Computed values

Within LDA, tetragonal Sc-Hf-Ga compound Sc₂HfGa₅ [I4mm, #107] is found to have a D(E) averaged from about 0.2 eV below to about 0.2 eV above EF of 0.490 states/eV per atom.
trigonal Ga₂Al₂AsSb₃ [P3m1, #156] was studied in optPBE-vdW, where its D(E) averaged from about 0.2 eV below to about 0.2 eV above EF equals 0.039 states/eV per atom.
Within SCAN, tetragonal Ti-W-Ru compound Ti₄WRu₃ [I4/mmm, #139] is found to have a D(E) averaged from about 0.2 eV below to about 0.2 eV above EF of 0.709 states/eV per atom.
rhombohedral barium palladium nickel silicide (BaPdNiSi) [R3m, #160] was studied in LDA, where its D(E) averaged from about 0.2 eV below to about 0.2 eV above EF equals 0.642 states/eV per atom and its Fermi velocity averaged over the Fermi surface equals 5.132 10⁵ m/s.
Within rSCAN, cubic V-Ni-Sn compound VNi₂Sn [Fm-3m, #225] (on the lattice of NbNi2Sn) is found to have a D(E) averaged from about 0.2 eV below to about 0.2 eV above EF of 1.062 states/eV per atom, a Fermi velocity averaged over the Fermi surface of 2.298 10⁵ m/s, a spin polarization near EF of 41.75 % and a maximum spin magnetic moment on a single atom of 1.953 μB.
tetragonal Hf-Ag-Cu compound Hf₄AgCu [P4/mmm, #123] was studied in HSE06, where its D(E) averaged from about 0.2 eV below to about 0.2 eV above EF equals 0.374 states/eV per atom, its Hill-averaged shear modulus GH equals 58.41 GPa, its Hill-averaged Young's modulus equals 150.0 GPa, its elastic tensor component C11 equals 201.5 GPa, its elastic tensor component C12 equals 64.47 GPa and its elastic tensor component C13 equals 88.36 GPa.
Within r2SCAN, tetragonal Mo-Cu-Zn compound MoCu₃Zn₂ [P4/mmm, #123] is found to have a D(E) averaged from about 0.2 eV below to about 0.2 eV above EF of 0.427 states/eV per atom, a ħω_p (directional average) of 6.997 eV, an intraband plasma frequency ωp (E ∥ ab) of 7.676 eV, an unscreened plasma frequency along c of 5.387 eV, a bulk resistivity × MFP, directional mean of 8.029 10⁻¹⁶ Ω m² and a ρ0λ within the basal plane of 6.829 10⁻¹⁶ Ω m².
When unstrained Ta (Im-3m) is measured, the plasma energy is 6.2 eV. Within PBEsol, cubic Ta [Im-3m, #229] (-1.2% uniaxial strain along [111]) is found to have a D(E) averaged from about 0.2 eV below to about 0.2 eV above EF of 1.328 states/eV per atom, a Fermi velocity averaged over the Fermi surface of 6.074 10⁵ m/s, a ħω_p (directional average) of 9.107 eV, an intraband plasma frequency ωp (E ∥ ab) of 9.106 eV, an unscreened plasma frequency along c of 9.111 eV and a bulk resistivity × MFP, directional mean of 4.121 10⁻¹⁶ Ω m².